DFT results

We ran transition-state theory on r²SCAN+rVV10 on the reaction O-H* + Hf(OtBu)4 → O-Hf(OtBu)3* + tBuOH (Hf(OtBu)4 = tetrakis(tert-butoxo)hafnium) at a full inhibitor layer of (dimethylamino)trimethylsilane (bound by SiMe3(NMe2) + H* → SiC3H9* + C2H7N; 2.5 per nm²) on amorphous HfO2 with 6.7×10¹⁴ OH/cm² (1.19 nm² supercell, gas pressure 10 Pa) (remark: not checked against measurements; a surface atom is drawn up, over an unknown barrier; crowded by its periodic images; from a constrained structure, not a true saddle; one patch of a glass that a learned potential made; the top may be a constrained point on the way into the layer; with estimated vibrations) and found that its Ea(from adsorbed state, 250 °C) in the Arrhenius rate law is 1.35 eV, its log10(ν / s⁻¹) of the reaction out of the adsorbed state at 250 °C is 8.8 and its log10 of the rate constant from the adsorbed state in s⁻¹ at 250 °C is -4.2. We ran transition-state theory on r²SCAN+rVV10 on the reaction Mo(PhEt)* + H2 → Mo(H2)* + PhEt (with further changes of bonds, with the co-reactant's H-H bond parted) on amorphous Si3N4 with 4.3 NH2 and 4.3 NH per nm², carrying the product of Mo(PhEt)2 → Mo(PhEt)* + PhEt (1.16 nm² supercell, gas pressure 10 Pa) (remark: not checked against measurements; a lower path may exist; its edge-sharing tetrahedra may be unusually reactive; one patch of a glass that a learned potential made; other bonds change too; the precursor's own reaction is doubtful; the saddle covers only part of the step; the slab has a lower form) and found that its Ea(from adsorbed state, 250 °C) in the Arrhenius rate law is 1.56 eV, its log10(ν / s⁻¹) of the reaction out of the adsorbed state at 250 °C is 11.6, its log10 of the rate constant from the adsorbed state in s⁻¹ at 250 °C is -3.4, its log10 kr (reverse reaction, kr in s⁻¹) at 250 °C is 1.8 and its log10 of the reactive sticking coefficient at 250 °C is -16.5. We ran transition-state theory on ωB97M-V//r²SCAN+rVV10 on the reaction O-H* + Ru(EtCp)(dmpd) → O-Ru(EtCp)* + Hdmpd (Ru(EtCp)(dmpd) = (2,4-dimethylpentadienyl)(ethylcyclopentadienyl)ruthenium) at a full inhibitor layer of bis(dimethylamino)dimethylsilane (bound by SiMe2(NMe2)2 + H* → SiC4H12N* + C2H7N; 2.1 per nm²), less one molecule per cell, on amorphous SiO2 with 4.1×10¹⁴ OH/cm² (1.45 nm² supercell, gas pressure 10 Pa) (remark: not checked against measurements; from a constrained structure, not a true saddle; one patch of a glass that a learned potential made; the reference layer relaxed to a lower form; the slab has a lower form; with estimated vibrations) and found that its Ea(from adsorbed state, 250 °C) in the Arrhenius rate law is 1.13 eV, its log10 of the rate constant from the adsorbed state in s⁻¹ at 250 °C is 2.5, its log10 kr (reverse reaction, kr in s⁻¹) at 250 °C is 12.2 and its log10 of the reactive sticking coefficient at 250 °C is -8.1. When the reaction [C4H9O3P]H* + MoO2Cl2 → [C4H9O3P]MoOCl2(OH)* at a full inhibitor layer of butylphosphonic acid (bound by BuPO3H2 + OH* → PC4H10O3* + H2O; 5.4 per nm²) on amorphous Al2O3 with 7.2×10¹⁴ OH/cm² (1.11 nm² supercell, gas pressure 10 Pa) is calculated with transition-state theory on ωB97M-V//r²SCAN+rVV10 (remark: not checked against measurements; an unconfirmed saddle; one patch of a glass that a learned potential made; the reference layer relaxed to a lower form; the slab has a lower form; with estimated vibrations), the Ea(from adsorbed state, 400 °C) in the Arrhenius rate law is 1.45 eV, the log10 of the rate constant from the adsorbed state in s⁻¹ at 400 °C is 1.5, the log10 kr (reverse reaction, kr in s⁻¹) at 400 °C is 6.1 and the log10 of the forward rate per site in s⁻¹ at 400 °C, ignoring the reverse reaction is -7.9. We ran transition-state theory on optB88-vdW//r²SCAN+rVV10 on the reaction MoCl5 → MoCl4* + Cl* at a full inhibitor layer of pyridine (bound by pyridine → C5H4N* + ½ H2; 4.7 per nm²) on bare W(110) (1.48 nm² cell, gas at 10 Pa) (remark: not checked against measurements; each molecule is taken to wait as the bound ion; from a constrained structure, not a true saddle; the adsorbed precursor is ionized, so this holds only at about one per cell; the inhibitors move aside, over an unknown barrier; the top may be a constrained point on the way into the layer; with estimated vibrations) and found that its Ea(from adsorbed state, 400 °C) in the Arrhenius rate law is 0.92 eV, its log10 of the rate constant from the adsorbed state in s⁻¹ at 400 °C is 5.3 and its log10 of the forward rate per site in s⁻¹ at 400 °C, ignoring the reverse reaction is 4.1. We ran transition-state theory on optB88-vdW//r²SCAN+rVV10 on the reaction Ru(chd)(CO)3 → Ru(chd)(CO)2* + CO* (Ru(chd)(CO)3 = tricarbonyl(1,3-cyclohexadiene)ruthenium) at a full inhibitor layer of 3-hexyne (bound by hexyne → C6H9* + ½ H2; 3.2 per nm²) on bare Ru(0001) (1.57 nm² cell, gas at 10 Pa) (remark: not checked against measurements; a higher saddle may lie on the way; from a constrained structure, not a true saddle; with estimated vibrations) and found that its Ea(from adsorbed state, 250 °C) in the Arrhenius rate law is 1.59 eV, its log10 of the rate constant from the adsorbed state in s⁻¹ at 250 °C is -5.1, its log10 kr (reverse reaction, kr in s⁻¹) at 250 °C is -0.9 and its log10 of the reactive sticking coefficient at 250 °C is -18.5. When the reaction [CH3S]* + Ru(tmm)(CO)3 → [CH3S]Ru(tmm)(CO)2* + CO (Ru(tmm)(CO)3 = tricarbonyl(trimethylenemethane)ruthenium) at a full inhibitor layer of methanethiol (bound by MeSH → CH3S* + ½ H2; 6.1 per nm²), less one molecule per cell, on clean (111) facet of Cu (1.48 nm² supercell, gas pressure 10 Pa) is calculated with transition-state theory on rev-vdW-DF2//r²SCAN+rVV10 (remark: not checked against measurements; an unconfirmed saddle; with estimated vibrations), the Ea(from adsorbed state, 250 °C) in the Arrhenius rate law is 1.73 eV, the log10 of the rate constant from the adsorbed state in s⁻¹ at 250 °C is -3.6, the log10 kr (reverse reaction, kr in s⁻¹) at 250 °C is 3.2 and the log10 of the reactive sticking coefficient at 250 °C is -15.4. When the reaction HfCl4 → HfCl3* + Cl* at a full inhibitor layer of butanethiol (bound by BuSH → C4H9S* + ½ H2; 5.6 per nm²) on bare TiN(100) (1.78 nm² cell, gas at 10 Pa) is calculated with transition-state theory on r²SCAN+rVV10 (remark: not checked against measurements; from a constrained structure, not a true saddle; the inhibitors move aside, over an unknown barrier; the reference layer relaxed to a lower form; the top may be a constrained point on the way into the layer; with estimated vibrations), the Ea(from adsorbed state, 250 °C) in the Arrhenius rate law is 2.46 eV, the log10(ν / s⁻¹) of the reaction out of the adsorbed state at 250 °C is 11.6, the log10 of the rate constant from the adsorbed state in s⁻¹ at 250 °C is -12.1 and the log10 of the reactive sticking coefficient at 250 °C is -26.5.